First-principles data

Task: estimate the r2SCAN+rVV10 result for MgSb<sub>2</sub>SiTe<sub>6</sub> [#143] (spin-unpolarized).
Answer: crystal density 5.54 g/cm3, E<sub>coh</sub> 2.99 eV per atom and DOS at E<sub>F</sub> 0.219 per eV per atom

Q: What does r²SCAN give for YInTiO<sub>5</sub> [#36]?
A: The mean atomic volume is 12.3 Å³ per atom.

Q: What does r2SCAN+rVV10 give for Cu<sub>2</sub>Mo<sub>2</sub>Te<sub>5</sub> [#1]?
A: The calculated energy band gap is 0.00 eV.

Q: What does r2SCAN+U give for lithium iron fluorosulfate (LiFe(SO<sub>4</sub>)F) [#2]?
A: The largest local moment is 3.48 Bohr magnetons, the magnetisation μ<sub>0M</sub> is 0.00 T and the energy of the lowest non-ferromagnetic order relative to the ferromagnetic state is -4 meV per magnetic atom.